Computed values

compound	space group	case	method	remark	result
antifluorite Na2Se	Fm-3m	O on Se's site	r²SCAN+rVV10 with HSE06 band edges	-	no-phonon line energy for electron trapping by the defect in charge state +1 2.44 eV; E_rel (e⁻ capture at q = +1) 0.83 eV; mean phonon energy of the q → q − 1 electron-capture transition with q = +1 21 meV; lower bound on the HR factor for electron capture at charge +1 38.7; classical nonradiative multiphonon (NMP) barrier for electron capture in charge state +1 0.78 eV; vertical emission energy for radiative electron capture by the +1 state 1.61 eV
cubic silicon carbide	F-43m, #216	K diffusing interstitially, 3C, +1 charge state, unpaired electrons: 2	HSE06	If the spin changes on the way, to 0 unpaired electrons, the barrier in r2SCAN could be as low as 1.42 eV; If the spin changes on the way, to 0 unpaired electrons, the barrier in HSE06 could be as low as 1.24 eV	E_mig for 3D diffusion 1.66 eV
triclinic C14H13AgBF4N5	P-1, #2	(001) slab, terminated by H (out of CH), with H (out of AgH), Ag (out of AgH), C (out of CH) and C beneath	r²SCAN+rVV10	-	mean of the two principal surface stresses (tension positive) 0.2 N/m
BeZnSn2As4	I-4	(001) surface, ending in half a plane of As over ZnSn, from the bulk band edges	r2SCAN	-	ionisation energy 5.1 eV
monoclinic Ac1 Ag1 Ca1 Te3	P21/m, #11	N substitutional on Te, Wyck. 2e, frac. coords [0.57, 0.25, 0.34]	HSE06	-	(+1/-1) level relative to the valence band maximum 0.36 eV; (+1/-1) level's depth below the conduction band minimum 1.12 eV
ZrSiO4	I41/amd	P on Si's site	HSE06	some electrons of P_Si(-3) may be the host's own	(-1/-3) level relative to the valence band maximum 6.22 eV; (-1/-3) level's depth below the conduction band minimum 0.23 eV
monoclinic Hf3 O8 Sn1	P2, #3	Sn-site vacancy, under the most favorable growth conditions for the defect	r²SCAN with HSE06 band edges	-	formation energy for EF in the middle of the band gap 4.28 eV
C15 TaCo2	Fd-3m	neutral Co vacancy, Co-rich	r2SCAN	-	defect formation energy 2.3 eV
Y3ScO6	R-3	N on O's site, site 18f at 0.03 0.21 0.4	HSE06	-	no-phonon line energy for electron trapping by the defect in charge state 0 3.82 eV; E_rel (e⁻ capture at q = 0) 1.09 eV; mean phonon energy of the q → q − 1 electron-capture transition with q = 0 54 meV; lower bound on the HR factor for electron capture at charge 0 20.1; classical nonradiative multiphonon (NMP) barrier for electron capture in charge state 0 1.71 eV; vertical emission energy for radiative electron capture by the 0 state 2.73 eV
NiTaSbO6	P42/mnm, #136	random solid solution	HSE06	-	calculated bandgap energy 4.2 eV
β-silicon nitride	P63/m, #176	complex of a B substitutional on Si and a Ti substitutional on Si	HSE06	-	total magnetization for charge state q = 0 1 μB; total magnetization for charge state q = -1 0 μB; total magnetization for charge state q = -2 1 μB
orthorhombic Be1 O4 Zn3	Pmn21, #31	Al substitutional on Be	r²SCAN with HSE06 band edges	-	donor ionization energy (+1/0) 0.06 eV
monoclinic Ag1 In1 S1 Se1	Cc, #9	Se on the S site, under the most favorable growth conditions for the defect	r²SCAN+rVV10 with HSE06 band edges	-	formation energy for EF in the middle of the band gap 0.00 eV
2H-molybdenum disulfide	P63/mmc, #194	complex of an O substitutional on S and a S-site vacancy	r2SCAN	-	binding energy Eb (energy released on pairing) for O_S× + V_S× -> (O_S-V_S)× 0.10 eV; binding energy Eb (energy released on pairing) for O_S× + V_S′ -> (O_S-V_S)′ 0.10 eV
rhombohedral barium hexafluorostannate	R-3, #148	Ni substitutional on Sn	HSE06	-	(-2/-4) level relative to the valence band maximum 7.15 eV; (-2/-4) level's depth below the conduction band minimum 0.69 eV
monoclinic zirconia	P21/c, #14	complex of a Cl substitutional on O and interstitial O	PBE0	Cl_O–O_i(+3) has rearranged away from the named sites	(+3/+1) level relative to the valence band maximum 1.44 eV
monoclinic Cu2 H2 Na1 O10 Se2	C2/m, #12	(20-3) slab, terminated by OH (out of O5H), with 4 O (out of O5H) and Se beneath, from the bulk band edges	r2SCAN	-	ionisation energy 7.0 eV
(TaxV1−x)2O5 (x = 0.25)	C2/c, #15	random solid solution	r2SCAN	-	ΔHf -2.6 eV/atom
orthorhombic Sn2 Ta1	Fddd, #70	(010) slab, terminated by half a plane of Ta2Sn2, with Sn beneath	r2SCAN	-	surface energy 1.2 J m-2
hexagonal ordered W0.5Mo0.5S2	P-6m2, #187	Re substitutional on W	r²SCAN+rVV10 with HSE06 band edges	-	zero-phonon transition energy for hole capture by the q = 0 defect 1.09 eV; structural relaxation energy after a defect of charge 0 captures a hole 0.20 eV; mean phonon energy ħω for hole capture at q = 0 20 meV; Huang–Rhys factor (lower bound) for hole capture in the 0 charge state 9.7; classical barrier for nonradiative hole capture in charge state 0 1.03 eV; peak emission energy Eem for hole capture at charge 0 (if radiative) 0.90 eV
hexagonal Sn3 Ti5	P63/mcm, #193	(10-12) slab, Sn-terminated, with Ti beneath	r2SCAN	-	mean of the two principal surface stresses (tension positive) 0.8 N/m
MnF3	C2/c	(11-1) surface, ending in F over 2 F	r²SCAN+U	-	mean of the two principal surface stresses (tension positive) 0.1 N/m
Ba2SrSeO6	Fm-3m	Sr vacancy, in the growth that favours it most	r²SCAN with HSE06 band edges	-	formation energy for EF in the middle of the band gap 0.12 eV
monoclinic In2 S1 Se2	C2/m, #12	S-site vacancy	HSE06	further charges may be stable; The perfect crystal gains by a distortion that a defect or a carrier set off in another calculation, so it is probably unstable at 0 K, and these numbers are for the undistorted form	(+2/0) level relative to the valence band maximum 1.06 eV; (+2/0) level's depth below the conduction band minimum 0.93 eV
Lu2Ru1.5Sn0.5O7	Fd-3m, #227	random solid solution	HSE06	-	calculated bandgap energy 1.9 eV
orthorhombic S4 Sr1 Y2	Cmcm, #63	Cl substitutional on S, Wyckoff 4c, x = 0, y = 0.45, z = 0.25, in the chemical potential limit that most favors the defect	r²SCAN+rVV10 with HSE06 band edges	-	ΔEf(q = +1) with the Fermi energy at the VBM -2.31 eV; ΔEf(q = 0) with the Fermi energy at the VBM -0.09 eV
tetragonal ordered MgTe0.75Se0.25	P-4m2, #115	(001) slab, terminated by half a plane of Mg, with Se beneath, from the bulk band edges	HSE06	-	electron affinity (EA) 4.5 eV
rhombohedral Sb1 Sc1 Se3	R3m, #160	Se on the Sb site	r²SCAN+rVV10 with HSE06 band edges	further charges may be stable	acceptor ionization energy (0/-1) 0.01 eV; (0/-1) level's depth below the conduction band minimum 1.23 eV; (-1/-3) level relative to the valence band maximum 0.19 eV; (-1/-3) level's depth below the conduction band minimum 1.05 eV
monoclinic N6 Sc1 Zr5	C2/m, #12	(131) slab, N6 Sc1 Zr5-terminated, with N6 Sc1 Zr5 beneath	r2SCAN	-	displacement of surface zirconium atoms away from the middle of the slab -0.11 Å; displacement of surface nitrogen atoms away from the middle of the slab 0.04 Å; displacement of surface scandium atoms away from the middle of the slab -0.06 Å
Cu3Si	Pmmn	(100) surface, ending in Cu3Si over Cu3Si	r2SCAN	-	mean of the two principal surface stresses (tension positive) 4.2 N/m
GaNbO4	C2/m	W on Nb's site	r²SCAN with HSE06 band edges	further charges may be stable	full width at half maximum of the emission band at room temperature for hole capture at charge 0 0.72 eV
Ag2Ga2TeSe3	C2	Te vacancy, in the growth that favours it most	r²SCAN+rVV10 with HSE06 band edges	-	ΔEf(q = +2) with the Fermi energy at the VBM 1.43 eV; ΔEf(q = +1) with the Fermi energy at the VBM 2.34 eV; ΔEf(q = 0) with the Fermi energy at the VBM 2.22 eV; ΔEf(q = -1) with the Fermi energy at the VBM 2.85 eV; ΔEf(q = -2) with the Fermi energy at the VBM 4.05 eV